Task: estimate the r2SCAN with HSE06 band edges result for Zr at the Lu position in X1-Lu<sub>2</sub>O<sub>5</sub>Si (site 4e at 0.36 0.14 0.01, in the growth that favours it most).
Answer: formation energy in the +1 charge state with the Fermi level at the valence band maximum -3.56 eV, formation energy in the 0 charge state with the Fermi level at the valence band maximum 1.51 eV, formation energy in the -1 charge state with the Fermi level at the valence band maximum 7.83 eV and formation energy in the -2 charge state with the Fermi level at the valence band maximum 14.31 eV